| compound | space group | case | theory | remark | highest-frequency Γ mode without LO–TO splitting [cm⁻¹] |
|---|---|---|---|---|---|
| Ge2STe | R3m | (0001) in-plane biaxial strain of +1.5%, no out-of-plane cell relaxation | MACE-MPA-0 (machine-learned potential) | without LO-TO splitting | 203 |
| GaSeF | P63mc | - | PET-MAD-S 1.6 (machine-learned potential) | without LO-TO splitting | 325 |
| CrMoO3 | R-3c | - | PET-OMat-S (machine-learned potential) | without LO-TO splitting | 528 |
| Cd2HgSeTe2 | Imm2 | - | PET-MAD-S 1.6 (machine-learned potential) | without LO-TO splitting | 135 |
| PdCo2Pt5Ni2 | P2/m | - | r2SCAN | without LO-TO splitting | 245 |
| In2YAl2N5 | I-4m2 | - | PET-OMAD-S (machine-learned potential) | without LO-TO splitting | 687 |
| LaIr3B | Pm-3m | - | PBEsol | without LO-TO splitting | 539 |
| MnFePdNi5 | Amm2 | - | PBEsol | without LO-TO splitting | 290 |